DFT results

Calculations on NiTeSe [Pmn2$_{1}$] with r²SCAN+D4 yield a calculated band gap of 0.00 eV.
With HSE, we obtain for LiHg$_{2}$AlO$_{4}$ [Pma2] a calculated band gap of 3.12 eV.
With GGA-PBEsol, we obtain for Mo6Co5Si2 [C2/m] a magnetic moment of 0.00 μB per atom.
Calculations on the (0001) facet of BaThSbS [R3m] with r²SCAN+rVV10 yield a surface energy of 0.77 J/m².
With r²SCAN, we obtain for the (110) facet of Lu$_{5}$Co$_{4}$Ge$_{10}$ [P4/mbm] (another cut, no spin) a surface energy of 1.48 J/m².
With r²SCAN+rVV10, we obtain for LaTh$_{2}$ON$_{3}$ [Pnma] a volume of 16.8 Å³ per atom.
Calculations on Ca3WO6 [R-3] with r²SCAN yield a density of 4.79 g/cm³, an energy above competing phases of -54 meV/atom and a cohesive energy of 6.19 eV/atom.
With r²SCAN, we obtain for In$_{2}$TeS$_{2}$ [R$\bar{3}$m] a magnetic moment of 0.00 μB per atom.